First-principles data

double perovskite La<sub>2</sub>MgHfO<sub>6</sub> | r2SCAN | √⟨u²⟩ per Cartesian component for La at 0 K: 0.034 Å | √⟨u²⟩ per Cartesian component for Mg at 0 K: 0.048 Å | √⟨u²⟩ per Cartesian component for Hf at 0 K: 0.027 Å | √⟨u²⟩ per Cartesian component for O at 0 K: 0.058 Å